gas-phase reaction Co(CO)2(NO)(PMe3) → Co(CO)(NO)(PMe3) + CO / a collision-limit estimate on ωB97M-V//PBE0-D3(BJ) (remark: not checked against measurements; the functionals disagree widely; spin-contaminated) / maximum possible log10 k∞ at 200 °C, k∞ in s⁻¹: 5.3 / maximum possible log10 k∞ at 300 °C, k∞ in s⁻¹: 7.7 / maximum possible log10 k∞ at 400 °C, k∞ in s⁻¹: 9.3
the gas-phase reaction AuMe3(PMe3) → AuMe2(PMe3) + Me / a collision-limit estimate on CCSD(T)//PBE0-D3(BJ) (remark: not checked against measurements) / maximum possible log10 k∞ at 200 °C, k∞ in s⁻¹: -7.3 / maximum possible log10 k∞ at 300 °C, k∞ in s⁻¹: -2.7 / maximum possible log10 k∞ at 400 °C, k∞ in s⁻¹: 0.6
the gas-phase reaction LaBr → La + Br / a collision-limit estimate on r2SCAN-D4//PBE0-D3(BJ) (remark: not checked against measurements; a ground state's spin is unsure; spin-orbit coupling is treated only roughly) / maximum possible log10 k∞ at 200 °C, k∞ in s⁻¹: -34.7 / maximum possible log10 k∞ at 300 °C, k∞ in s⁻¹: -26.1 / maximum possible log10 k∞ at 400 °C, k∞ in s⁻¹: -20.1
gas-phase reaction GaI → Ga + I / a collision-limit estimate on ωB97M(2)//PBE0-D3(BJ) (remark: not checked against measurements; spin-orbit coupling is treated only roughly) / maximum possible log10 k∞ at 200 °C, k∞ in s⁻¹: -22.2 / maximum possible log10 k∞ at 300 °C, k∞ in s⁻¹: -15.8 / maximum possible log10 k∞ at 400 °C, k∞ in s⁻¹: -11.3
gas-phase reaction ReO3(OH) → ReO3 + OH / a collision-limit estimate on ωB97M-V//PBE0-D3(BJ) (remark: not checked against measurements) / maximum possible log10 k∞ at 200 °C, k∞ in s⁻¹: -29.7 / maximum possible log10 k∞ at 300 °C, k∞ in s⁻¹: -21.5 / maximum possible log10 k∞ at 400 °C, k∞ in s⁻¹: -15.7
the gas-phase reaction [TaF5]2 → 2 TaF5 / a collision-limit estimate on r2SCAN-D4//PBE0-D3(BJ) (remark: not checked against measurements) / maximum possible log10 k∞ at 200 °C, k∞ in s⁻¹: 7.5 / maximum possible log10 k∞ at 300 °C, k∞ in s⁻¹: 9.4 / maximum possible log10 k∞ at 400 °C, k∞ in s⁻¹: 10.8
the gas-phase reaction Si(iPr)(NMe2)3 → Si(NMe2)3 + iPr / a collision-limit estimate on ωB97M-V//PBE0-D3(BJ) (remark: not checked against measurements) / maximum possible log10 k∞ at 200 °C, k∞ in s⁻¹: -18.5 / maximum possible log10 k∞ at 300 °C, k∞ in s⁻¹: -11.6 / maximum possible log10 k∞ at 400 °C, k∞ in s⁻¹: -6.7
gas-phase reaction [Sc(OSiMe3)3]2 → 2 Sc(OSiMe3)3 / a collision-limit estimate on ωB97M(2)//PBE0-D3(BJ) (remark: not checked against measurements) / maximum possible log10 k∞ at 200 °C, k∞ in s⁻¹: -8.9 / maximum possible log10 k∞ at 300 °C, k∞ in s⁻¹: -2.9 / maximum possible log10 k∞ at 400 °C, k∞ in s⁻¹: 1.3
gas-phase reaction GeF4(NMe3) → GeF4 + NMe3 / a collision-limit estimate on CCSD(T)//PBE0-D3(BJ) (remark: not checked against measurements) / maximum possible log10 k∞ at 200 °C, k∞ in s⁻¹: 8.3 / maximum possible log10 k∞ at 300 °C, k∞ in s⁻¹: 10.0 / maximum possible log10 k∞ at 400 °C, k∞ in s⁻¹: 11.3
gas-phase reaction Zn(acac)2(NHMe2) → Zn(acac)2 + HNMe2, acac: acetylacetonato / a collision-limit estimate on ωB97M(2)//PBE0-D3(BJ) (remark: not checked against measurements) / maximum possible log10 k∞ at 200 °C, k∞ in s⁻¹: 11.7 / maximum possible log10 k∞ at 300 °C, k∞ in s⁻¹: 12.8
gas-phase reaction Co(CO)2(NO)(OH2) → Co(CO)2(NO) + H2O / a collision-limit estimate on ωB97M-V//PBE0-D3(BJ) (remark: not checked against measurements; spin-contaminated) / maximum possible log10 k∞ at 200 °C, k∞ in s⁻¹: 11.2 / maximum possible log10 k∞ at 300 °C, k∞ in s⁻¹: 12.2 / maximum possible log10 k∞ at 400 °C, k∞ in s⁻¹: 12.9
gas-phase reaction Sn(OiPr)2 → Sn(OiPr) + OiPr / a collision-limit estimate on PBE0-D3(BJ) (remark: not checked against measurements) / maximum possible log10 k∞ at 200 °C, k∞ in s⁻¹: -17.2 / maximum possible log10 k∞ at 300 °C, k∞ in s⁻¹: -10.8 / maximum possible log10 k∞ at 400 °C, k∞ in s⁻¹: -6.2
gas-phase reaction WF5(NH2) → WF5 + NH2 / a collision-limit estimate on ωB97M-V//PBE0-D3(BJ) (remark: not checked against measurements) / maximum possible log10 k∞ at 200 °C, k∞ in s⁻¹: -15.7 / maximum possible log10 k∞ at 300 °C, k∞ in s⁻¹: -9.7 / maximum possible log10 k∞ at 400 °C, k∞ in s⁻¹: -5.4
gas-phase reaction BiHCl2 → BiCl2 + H / a collision-limit estimate on r2SCAN-D4//PBE0-D3(BJ) (remark: not checked against measurements) / maximum possible log10 k∞ at 200 °C, k∞ in s⁻¹: -7.7 / maximum possible log10 k∞ at 300 °C, k∞ in s⁻¹: -3.5 / maximum possible log10 k∞ at 400 °C, k∞ in s⁻¹: -0.5
the gas-phase reaction WH5 → WH4 + H / a collision-limit estimate on r2SCAN-D4//PBE0-D3(BJ) (remark: not checked against measurements) / maximum possible log10 k∞ at 200 °C, k∞ in s⁻¹: -9.7 / maximum possible log10 k∞ at 300 °C, k∞ in s⁻¹: -5.3 / maximum possible log10 k∞ at 400 °C, k∞ in s⁻¹: -2.2
gas-phase reaction ReCp(CO)2(py) → ReCp(CO)(py) + CO, py: pyridine / a collision-limit estimate on ωB97M-V//PBE0-D3(BJ) (remark: not checked against measurements; a ground state's spin is unsure) / maximum possible log10 k∞ at 200 °C, k∞ in s⁻¹: -11.2 / maximum possible log10 k∞ at 300 °C, k∞ in s⁻¹: -6.0 / maximum possible log10 k∞ at 400 °C, k∞ in s⁻¹: -2.4
the gas-phase reaction Zr(NEt2)4 → Zr(NEt2)3 + NEt2 / a collision-limit estimate on ωB97M-V//PBE0-D3(BJ) (remark: not checked against measurements) / maximum possible log10 k∞ at 200 °C, k∞ in s⁻¹: -20.3 / maximum possible log10 k∞ at 300 °C, k∞ in s⁻¹: -13.1 / maximum possible log10 k∞ at 400 °C, k∞ in s⁻¹: -8.1
gas-phase reaction Co(MeCp)(C2H4)2 → Co(C2H4)2 + MeCp / a collision-limit estimate on r2SCAN-D4//PBE0-D3(BJ) (remark: not checked against measurements) / maximum possible log10 k∞ at 200 °C, k∞ in s⁻¹: -10.4 / maximum possible log10 k∞ at 300 °C, k∞ in s⁻¹: -4.9 / maximum possible log10 k∞ at 400 °C, k∞ in s⁻¹: -1.0
gas-phase reaction Rh(thd)(C2H4)2 → Rh(C2H4)2 + thd, thd: 2,2,6,6-tetramethyl-3,5-heptanedionato / a collision-limit estimate on PBE0-D3(BJ) (remark: not checked against measurements) / maximum possible log10 k∞ at 200 °C, k∞ in s⁻¹: -17.7 / maximum possible log10 k∞ at 300 °C, k∞ in s⁻¹: -10.7 / maximum possible log10 k∞ at 400 °C, k∞ in s⁻¹: -5.8
gas-phase reaction AlCl2(OSiMe3) → AlCl2 + OSiMe3 / a collision-limit estimate on CCSD(T)//PBE0-D3(BJ) (remark: not checked against measurements) / maximum possible log10 k∞ at 200 °C, k∞ in s⁻¹: -42.9 / maximum possible log10 k∞ at 300 °C, k∞ in s⁻¹: -32.0 / maximum possible log10 k∞ at 400 °C, k∞ in s⁻¹: -24.4
gas-phase reaction Pt(CO)3(SMe2) → Pt(CO)2(SMe2) + CO / a collision-limit estimate on PBE0-D3(BJ) (remark: not checked against measurements) / maximum possible log10 k∞ at 200 °C, k∞ in s⁻¹: 9.7 / maximum possible log10 k∞ at 300 °C, k∞ in s⁻¹: 11.1 / maximum possible log10 k∞ at 400 °C, k∞ in s⁻¹: 12.0
gas-phase reaction SnMeCl3 → SnMeCl2 + Cl / a collision-limit estimate on r2SCAN-D4//PBE0-D3(BJ) (remark: not checked against measurements) / maximum possible log10 k∞ at 200 °C, k∞ in s⁻¹: -22.4 / maximum possible log10 k∞ at 300 °C, k∞ in s⁻¹: -15.5 / maximum possible log10 k∞ at 400 °C, k∞ in s⁻¹: -10.6
gas-phase reaction BBr3(PMe3) → BBr3 + PMe3 / a collision-limit estimate on ωB97M-V//PBE0-D3(BJ) (remark: not checked against measurements) / maximum possible log10 k∞ at 200 °C, k∞ in s⁻¹: 2.7 / maximum possible log10 k∞ at 300 °C, k∞ in s⁻¹: 5.5 / maximum possible log10 k∞ at 400 °C, k∞ in s⁻¹: 7.4
gas-phase reaction TiCpEt3 → TiCpEt2 + Et / a collision-limit estimate on ωB97M-V//PBE0-D3(BJ) (remark: not checked against measurements) / maximum possible log10 k∞ at 200 °C, k∞ in s⁻¹: -2.7 / maximum possible log10 k∞ at 300 °C, k∞ in s⁻¹: 1.2 / maximum possible log10 k∞ at 400 °C, k∞ in s⁻¹: 4.0
gas-phase reaction BiMe2(OtBu) → BiMe2 + OtBu / a collision-limit estimate on r2SCAN-D4//PBE0-D3(BJ) (remark: not checked against measurements) / maximum possible log10 k∞ at 200 °C, k∞ in s⁻¹: -7.7 / maximum possible log10 k∞ at 300 °C, k∞ in s⁻¹: -3.0 / maximum possible log10 k∞ at 400 °C, k∞ in s⁻¹: 0.3
gas-phase reaction Ti(NH2)2(NMe2)2 → Ti(NH2)(NMe2)2 + NH2 / a collision-limit estimate on ωB97M(2)//PBE0-D3(BJ) (remark: not checked against measurements) / maximum possible log10 k∞ at 200 °C, k∞ in s⁻¹: -23.0 / maximum possible log10 k∞ at 300 °C, k∞ in s⁻¹: -15.8 / maximum possible log10 k∞ at 400 °C, k∞ in s⁻¹: -10.8
the gas-phase reaction GaBr3(PH3) → GaBr3 + PH3 / a collision-limit estimate on ωB97M-V//PBE0-D3(BJ) (remark: not checked against measurements) / maximum possible log10 k∞ at 200 °C, k∞ in s⁻¹: 10.8 / maximum possible log10 k∞ at 300 °C, k∞ in s⁻¹: 11.9 / maximum possible log10 k∞ at 400 °C, k∞ in s⁻¹: 12.7
gas-phase reaction V(iPr)4 → V(iPr)3 + iPr / a collision-limit estimate on r2SCAN-D4//PBE0-D3(BJ) (remark: not checked against measurements) / maximum possible log10 k∞ at 200 °C, k∞ in s⁻¹: 0.0 / maximum possible log10 k∞ at 300 °C, k∞ in s⁻¹: 3.5 / maximum possible log10 k∞ at 400 °C, k∞ in s⁻¹: 5.9
gas-phase reaction MoF5(SH) → MoF5 + SH / a collision-limit estimate on PBE0-D3(BJ) (remark: not checked against measurements) / maximum possible log10 k∞ at 200 °C, k∞ in s⁻¹: 4.5 / maximum possible log10 k∞ at 300 °C, k∞ in s⁻¹: 6.9 / maximum possible log10 k∞ at 400 °C, k∞ in s⁻¹: 8.6
gas-phase reaction BiMe2(nPr) → BiMe2 + nPr / a collision-limit estimate on CCSD(T)//PBE0-D3(BJ) (remark: not checked against measurements) / maximum possible log10 k∞ at 200 °C, k∞ in s⁻¹: -3.5 / maximum possible log10 k∞ at 300 °C, k∞ in s⁻¹: 0.5 / maximum possible log10 k∞ at 400 °C, k∞ in s⁻¹: 3.3
gas-phase reaction Sb(OH) → Sb + OH / a collision-limit estimate on ωB97M(2)//PBE0-D3(BJ) (remark: not checked against measurements) / maximum possible log10 k∞ at 200 °C, k∞ in s⁻¹: -17.9 / maximum possible log10 k∞ at 300 °C, k∞ in s⁻¹: -12.2 / maximum possible log10 k∞ at 400 °C, k∞ in s⁻¹: -8.1
gas-phase reaction NbEt5 → NbEt4 + Et / a collision-limit estimate on ωB97M(2)//PBE0-D3(BJ) (remark: not checked against measurements) / maximum possible log10 k∞ at 200 °C, k∞ in s⁻¹: 0.7 / maximum possible log10 k∞ at 300 °C, k∞ in s⁻¹: 4.3 / maximum possible log10 k∞ at 400 °C, k∞ in s⁻¹: 6.8